DFT results

compound	system	functional	average Cl-Mo bond length to the surface before the kick [Å]	QTAIM charge of the kicked Cl atom prior to the kick [e]	average QTAIM charge of the Mo atoms directly bonded to it before the impulse [e]
pristine Mo(110) after an uptake of 1.2 Cl atoms nm⁻²	recoil ejection of Cl from the surface, kick along the outward normal to the Cl atom, which has 3 Cl-Mo bonds to the surface and is outermost, 0.84 nm² cell at 0 K	r²SCAN	2.56	-0.61	0.11